compound; symmetry; method; energy of mixing from LaGaSe2 and LaGaTe2 in the Pmc21 structure [meV/atom]
orthorhombic GaLaSeTe; Pmc21, no. 26; DFT (LDA); -7.139